orthorhombic NbVO$_5$ in Pnma, p-type transport by HSE06 + SOC => Seebeck coefficient at 900 K (doping 1e+18 per cm³) 787 μV/K, Seebeck coefficient at 900 K (doping 1e+19 per cm³) 589 μV/K, Seebeck coefficient at 900 K (doping 1e+20 per cm³) 391 μV/K, Seebeck coefficient at 900 K (doping 1e+21 per cm³) 196 μV/K
MoO2 in Fm-3m by r²SCAN+U => mean phonon frequency (Mo) 248 cm-1, mean phonon frequency (O) 512 cm-1